{"compound": "OH-terminated α-quartz SiO2(0001) (geminal silanols, 9.7 OH/nm²)", "system": "etch step (*O)SiF3 + FNO(g) → *ONO + SiF4(g) (FNO breaking the last Si-O back bond; once the site has reacted with 1 HF), periodic slab with a lateral area of 1.44 nm²", "method": "HSE06-D3(BJ)//r²SCAN+rVV10", "remark": "not checked against measurements", "initial-state adsorption energy Ead (negative for binding) [eV]": -0.20, "net energy change from isolated reactants to isolated products [eV]": 0.28, "ΔE_rxn (separated reactants → separated products, best site found) [eV]": 0.12, "reaction energy from separated reactants to adsorbed products [eV]": -0.14}
{"compound": "antipolar orthorhombic (Pbca) Hf0.75Zr0.25O2 doped with 6.25 cat.% Ga, charge-compensated by oxygen vacancies on 1.56% of the O sites", "system": "relaxed lattice parameters and positions (zero stress), one Hf23Zr7Ga2O63 SQS, no configurational averaging", "method": "PBEsol", "remark": "not checked against measurements", "smallest of the three pseudocubic lattice parameters [Å]": 4.990, "middle pseudocubic lattice parameter [Å]": 5.052, "max(apc, bpc, cpc) [Å]": 5.206}
{"compound": "amorphous HfO2 bearing 6.7 fluorine atoms per square nanometer", "system": "surface O atom (bonded to H and 3 Hf; 3.4 Å below the adsorbate-free surface's top heavy atom) beside reacted HF (split into F (on Hf) and H (on O)), adsorbate coverage of 0.84 per nm²", "method": "r²SCAN on r²SCAN+rVV10 geometries", "remark": "one small patch, and a learned potential made the glass; the surface is metastable, as it has a lower form; other products may be lower", "initial-state Bader charge of O (no core hole) [e]": -1.38, "Q_Bader of O (final state, incl. core-hole charge) [e]": -0.88}
{"compound": "a-InGaZnO4 (low density, 4.75 g/cc)", "system": "O atom (bonded to 2 In and 1 Zn; 3.63 Å from the defect) at interstitial H (charge +1; as a hydroxyl; nearest metals Ga at 2.4 Å, Zn at 2.6 Å, In at 2.7 Å, Ga at 3.2 Å and Zn at 3.3 Å)", "method": "HSE06 on r²SCAN geometries", "remark": "such values missed their lab check; a learned potential made the glass; includes a lasting rearrangement of the glass", "NQCC C_Q for ¹⁷O [MHz]": 3.04}
{"compound": "cubic AlAs (aluminum arsenide)", "space_group": "F-43m", "system": "As recoil, struck atom bonded to 4 Al, 32.6 eV transferred, single event, 144 atoms per cell, 0 K, initial momentum ~3° off [110] and 33° off the direction to a bonded atom, As lying 4.0 Å downrange at a lateral offset of 0.2 Å", "method": "r²SCAN molecular dynamics", "PKA displacement at t = 678.64 fs [Å]": 1.58, "PKA displacement at t = 1013.89 fs [Å]": 0.50}
{"compound": "a-InGaZnO (In:Ga:Zn = 2:1:2)", "system": "H atom (neighbours In at 1.83 Å (which has 4 O), In at 2.03 Å (5 O); nearest O at 2.48 and 2.51 Å) at interstitial H (charge -1; as H on metal; nearest metals In at 1.8 Å, In at 2.0 Å, Zn at 2.4 Å, Zn at 2.7 Å and In at 3.2 Å)", "method": "r²SCAN", "remark": "such values missed their lab check, which had only other elements; a learned potential made the glass; usually not the lowest form at this charge", "nuclear quadrupole coupling constant C_Q of ²H [MHz]": 0.041, "EFG tensor asymmetry": 0.72}
{"compound": "gaseous SnCl3(OAc)", "system": "name: (acetato)trichlorotin", "method": "binary-encounter-Bethe (BEB) theory on G0W0 levels//ωB97X-D3(BJ)", "remark": "not checked against measurements", "Maxwellian electron-impact ionization rate coefficient at Te = 2 eV [m³/s]": 2.8e-16, "Maxwellian electron-impact ionization rate coefficient at Te = 3 eV [m³/s]": 2.9e-15, "Maxwellian electron-impact ionization rate coefficient at Te = 5 eV [m³/s]": 2.3e-14, "Maxwellian electron-impact ionization rate coefficient at Te = 10 eV [m³/s]": 1.3e-13}
{"compound": "a-GaZnO (Ga:Zn = 1:1)", "system": "O atom (bonded to 2 Ga and 1 Zn; 3.42 Å from the defect) at an O vacancy holding one H (charge +1; as H on metal; the missing O was bonded to 2 Ga and 1 Zn; nearest metals Ga at 1.5 Å, Ga at 2.1 Å, Zn at 2.3 Å, Ga at 3.3 Å and Ga at 3.4 Å)", "method": "LAK on r²SCAN geometries", "remark": "such values missed their lab check; a learned potential made the glass", "NQCC C_Q for ¹⁷O [MHz]": 4.83}
{"compound": "wurtzite CdS (P6₃mc) in which Ga replaces 6.25% of the Cd atoms, a dopant density of 1.2×10²¹ cm⁻³", "system": "periodic dopant array, charge state q = 0, cell fixed to the undoped r2SCAN+rVV10 lattice, no SOC", "method": "LAK on r²SCAN geometries", "remark": "the same calculation in HSE06 missed its lab check; the mass is rough, as the band is strongly mixed", "m*_opt (electrons) [m₀]": 0.505, "bare free-carrier plasmon energy [eV]": 1.85}
{"compound": "hydroxylated monoclinic ZrO2(-111), with 4.5 bridging OH per nm²", "system": "surface O atom (bonded to H and Zr; accepting an H bond from S; 0.4 Å above the adsorbate-free surface's top heavy atom) beside intact adsorbed BuSH, coverage 0.75 per nm²", "method": "HSE06 ΔSCF on r²SCAN+rVV10 geometries", "remark": "its lab check passed, but had no case like this; at best metastable, as a reacted form is lower; a bond of the surface opens", "EB(O 1s) (adsorbate-free surface E_vac = 0, calibrated to one experimental line) [eV]": 535.56, "O 1s binding energy shift relative to the substrate peak [eV]": 0.93}
{"compound": "CuAl2", "space_group": "I4/mcm", "system": "randomly placed Ge atoms on Al sites, 6.2 per 100 lattice sites, or 9% of the Al sites", "method": "PBEsol", "density of states at the Fermi level [states/(eV atom)]": 0.31}
{"compound": "one zirconium atom on an unsupported 1T-TiS2 monolayer with two sulfur vacancies, one on each side, at the closest possible distance", "method": "rev-vdW-DF2 on r²SCAN+rVV10 geometries", "remark": "not checked against measurements; the empty opening is metastable; a trap on the path costs more to leave", "penetration barrier through the sheet from the landing site [eV]": 0.68}
{"compound": "cubic ordered Ga0.875Al0.125As", "space_group": "F-43m", "system": "interstitial titanium (Ti_i), atomically ordered alloy", "method": "DD-RSH-CAM", "remark": "a lower state may be missing; spin-orbit coupling matters here, and is left out; less sure for a partly filled d or f shell; this method missed its lab check", "charge-state transition level (+2/+1) referenced to the VBM [eV]": 0.77, "charge-state transition level (+2/+1) under the CBM [eV]": 0.94}
{"compound": "cubic Ag (elemental silver)", "space_group": "Fm-3m", "system": "Cd solute atom at an Ag lattice site, coherent TB on (111),, with respect to the same site in the bulk", "method": "r²SCAN (VASP)", "remark": "not checked against measurements", "site energy at 0.0 Å from the fault center (hexagonal stacking) [eV]": -0.011, "relative energy of the site with local cubic stacking at a distance of 2.4 Å from the middle of the fault [eV]": -0.003, "relative energy of the site with local cubic stacking at a distance of 4.8 Å from the middle of the fault [eV]": -0.001}
{"compound": "amorphous Al2O3 on amorphous InGa3Zn2O8", "system": "O atom (bonded to 2 Al at 1.76 to 1.86 Å and 1 Ga at 1.83 Å; 3.3 Å from the defect's centre; 0.1 Å into the amorphous Al2O3 from the interface) at an O vacancy with added NH (charge 0; 0.6 Å into the amorphous Al2O3 from the interface) in a stack", "method": "r²SCAN ΔSCF on HSE06 geometries", "remark": "atoms' shifts narrowly missed their lab check; one small model of the interface; includes a wider rearrangement of the stack", "ΔBE (O 1s, same atom, with defect minus without) [eV]": 0.47}
{"compound": "pristine β-Si3N4(0001)", "system": "Si atom (in SiH3; bonded to 3 H, and to N of the surface) of reacted Si2H6 (split into SiH2 (on N and Si), H (on Si) and SiH3 (on N and Si)), adsorbate coverage of 0.67 per nm²", "method": "r²SCAN ΔSCF on r²SCAN+rVV10 geometries", "remark": "its lab check passed, but had no case like this; the surface is metastable, as it has a lower form; other products may be lower", "EB(Si 2p3/2) (adsorbate-free surface E_vac = 0, calibrated to one experimental line) [eV]": 107.41, "Si 2p3/2 binding energy shift relative to the substrate peak [eV]": 0.60, "initial-state Si 2p3/2 chemical shift referenced to the substrate signal [eV]": 0.63, "core-hole screening contribution to the Si 2p3/2 BE shift relative to the substrate signal [eV]": -0.03}
{"compound": "nickel atom replacing iridium at the Σ3 [1-10](111) symmetric tilt grain boundary in IrAl of CsCl type", "system": "Γ = 1/0.62 atoms/nm²", "method": "r²SCAN", "remark": "not checked against measurements", "minimum segregation energy over all sites, relative to a substitutional site in bulk IrAl (negative if bound) [eV]": -0.26}
{"compound": "an O vacancy near the interface of SiO2 on the polar faces of 4H-SiC", "system": "3.5 Å into the amorphous SiO2 from interface 1, the Si face, (0001), of 4H-SiC against SiO2, total charge 0, reaction: Si-Si + a free H atom → Si• + H-Si, or a bridge of H", "method": "r²SCAN+rVV10", "remark": "one path at one site in one model; the start is hardly a minimum; the reactants have a lower arrangement; not checked against measurements", "forward reaction barrier [eV]": 0.00}
{"compound": "O vacancy with added N near the amorphous HfO2/amorphous InGaZn4O7 interface", "system": "2.7 Å into the a-InGaZn4O7 from interface 1", "method": "TASK", "remark": "one site in one model; shallow levels aren't counted; the passivant doesn't stay bonded at the defect; includes a wider rearrangement of the stack; a more oxidized form may be more stable; its depth differs with its charge", "energetically favored charge state with the Fermi level at the top of the valence band of amorphous InGaZn4O7 [e]": 5}
{"compound": "a-InZnO (In:Zn = 1:2)", "system": "Zn atom (neighbours O at 1.85, 1.87 and 2.02 Å; nearest metal Zn at 2.75 Å; 2.18 Å from the defect) at an O vacancy (charge +2; the missing O was bonded to 3 Zn; nearest metals Zn at 2.1 Å, Zn at 2.2 Å, Zn at 2.8 Å, Zn at 2.8 Å and Zn at 3.2 Å)", "method": "HSE06 on r²SCAN geometries", "remark": "such values missed their lab check; a learned potential made the glass; the sign means little, as η is near 1", "⁶⁷Zn NQCC (C_Q) [MHz]": 45.2, "EFG tensor asymmetry": 0.94}
{"compound": "diamond (111) capped by a monolayer of H, one on each top C", "system": "N atom (in C6H18HfN3; bonded to 2 C and Hf; one of 3 alike) of the adsorbed product of the step C-H* + Hf(NMe2)4 → C-Hf(NMe2)3* + HNMe2, adsorbate coverage of 1.14 per nm²", "method": "r²SCAN+rVV10", "remark": "the product may have lower forms", "N–C bond length [Å]": 1.45, "N–Hf bond length [Å]": 2.03, "height above the topmost non-hydrogen atom of the adsorbate-free surface [Å]": 3.4}
{"compound": "diamond cubic Si", "space_group": "Fd-3m", "system": "Al on Si's site next to N on Si's site, net spin 0 μB at charge 0 and 1 μB at charge -1", "method": "HISS + one-dimensional multiphonon theory with HSE06 coupling", "remark": "one vibration describes it poorly; such values missed their lab check badly, and real capture can be far faster", "electron capture cross-section σn at 300 K via direct multiphonon emission, defect charge q = 0 before capture [cm²]": 4.2e-17}
{"compound": "rutile TiO2 with 2 In for Ti and 1 O vacancy in 24 formula units", "system": "lowest arrangement found, stress-free, space group P1", "method": "DD-PBE0 on r²SCAN+rVV10 geometries", "remark": "not checked against measurements; the rutile cell can't hold a distortion that may lower it", "calculated band gap [eV]": 3.38}
{"compound": "a-InGaZnO (In:Ga:Zn = 1:3:6)", "system": "O atom (bonded to 1 In and 2 Zn; 3.98 Å from the defect) at interstitial H (charge -1; as a hydroxyl; nearest metals Zn at 2.3 Å, Zn at 2.5 Å, Ga at 2.6 Å, Ga at 2.6 Å and Zn at 2.7 Å)", "method": "HSE06 on r²SCAN geometries", "remark": "such values missed their lab check; a learned potential made the glass; it may ionize in a larger cell; metals trap two of the electrons, and in HSE06 such forms are almost never as stable as charge +1", "NQCC C_Q for ¹⁷O [MHz]": 5.46}
{"compound": "amorphous In-Ga-Zn oxide (In:Ga:Zn = 2:1:1)", "system": "In atom (neighbours O at 2.06, 2.15, 2.20 and 2.25 Å; H at 1.77 Å; nearest metal Zn at 3.03 Å; 1.77 Å from the defect) at an O vacancy with one H 2.6 Å away (charge -1; as H on metal; the missing O was bonded to 2 In and 2 Zn; the metals nearest to the vacant site are Zn at 1.6 Å, In at 1.9 Å, In at 2.1 Å, Zn at 2.5 Å and Zn at 3.5 Å)", "method": "r²SCAN ΔSCF", "remark": "not checked against measurements; a learned potential made the glass; metals trap two of the electrons, and in HSE06 such forms are almost never as stable as charge +1; without the cell's charged background, about 0.2 eV higher per unit of positive charge", "EB(In 3d) − ⟨EB(In 3d, defect-free film)⟩ [eV]": -0.07}
{"compound": "a-InGaZnO (In:Ga:Zn = 2:1:3)", "system": "O atom (bonded to 2 In and 1 Ga; 3.80 Å from the defect) at interstitial H (charge -1; as a hydroxyl; nearest metals Zn at 2.4 Å, Ga at 2.5 Å, Ga at 2.5 Å, Ga at 2.6 Å and Zn at 3.3 Å)", "method": "r²SCAN", "remark": "not checked against measurements; a learned potential made the glass; metals trap two of the electrons, and in HSE06 such forms are almost never as stable as charge +1; includes a lasting rearrangement of the glass; without the cell's charged background, about 0.2 eV higher per unit of positive charge; with the core hole its sign may differ", "initial-state ΔBE(O 1s) vs. the O mean in the defect-free film [eV]": -0.15, "initial-state O 1s core-level shift (CLS) from the same atom's binding energy in the pristine structure [eV]": 0.13}
{"compound": "wurtzite aluminum nitride", "space_group": "P63mc", "system": "substitutional lithium on the aluminum site (Li_Al), charge +1, spin 3/2, about C3v symmetry, nucleus: N with 3 Al at 1.89 to 1.92 Å and 1 Li at 2.09 Å, with the most spin, mean of 3 alike", "method": "r²SCAN on HSE06 geometries", "remark": "in a test radical the isotropic part was over 25% off the all-electron value", "isotropic ¹⁴N hfcc [MHz]": 12.7, "axial part b of the ¹⁴N hyperfine interaction (A∥ = a_iso + 2b) [MHz]": 10.5}
{"compound": "an isolated pair of neutral Tc and Pb atoms", "system": "lowest electronic state found, head-on collision, by centre-of-mass energy", "method": "scalar-relativistic CCSD(T)", "remark": "not checked against measurements; lacks spin-orbit coupling, which matters here", "internuclear separation at closest approach for E = 10 eV [Å]": 1.792, "internuclear separation at closest approach for E = 100 eV [Å]": 1.260}
{"compound": "hydroxylated α-Al2O3(0001) slab bearing 15.3 bridging OH per square nanometer of surface", "system": "band of the antisymmetric Mo-O stretch of O bonded to two Al and Mo (mixed with the skeletal bend at Al bonded to six O; 2 modes per cell) at the reacting site after the step O-H* + (O)2MoF4* → (O)3MoF3* + HF (earlier: MoF6 binds at O-H and loses F as HF, then the grafted group loses F as HF to another O-H), lateral cell size 1.4 nm²", "method": "PBEsol", "remark": "the product may have lower forms", "bond length averaged over the stretching bonds [Å]": 1.836}
{"compound": "bare rhodium (111) substrate", "system": "band of the antisymmetric deformation of CH3 bonded to O (2 modes per cell) at the reacting site before the step OMe* → O* + CH3* (earlier: OMe is adsorbed alone), lateral cell size 1.0 nm²", "method": "r²SCAN+rVV10", "remark": "not checked against measurements", "IR intensity per cell with the field normal to the surface [km/mol]": 0.0}
{"compound": "hydroxylated bixbyite Y2O3(111), with 3.1 bridging OH per nm²", "system": "reaction OH* + MeOH → OMe* + H2O (surface group's replacement), periodic cell with a 1.94 nm² cross section", "method": "r²SCAN+rVV10", "remark": "not checked against measurements; the product isn't quite the equation's", "activation energy Ea measured from the adsorbed state [eV]": 0.38, "E(TS) − E(separated reactants) [eV]": -0.77, "reverse barrier from the adsorbed products [eV]": 0.33, "maximum rise in energy from any state to a later one on the full reaction and desorption profile [eV]": 1.13}
{"compound": "HBr on an a-Ta2O5 surface with an OH density of 4.7 nm⁻²", "system": "0.79 intact molecules per nm²", "method": "r²SCAN+rVV10", "remark": "one small patch, and a learned potential made the glass; the surface is metastable, as it has a lower form; at best metastable, as a reacted form is lower in r2SCAN+rVV10", "net charge of the adsorbed species by Bader partitioning [e]": -0.02, "shift in the local vacuum level above the surface upon adsorption [eV]": 0.32}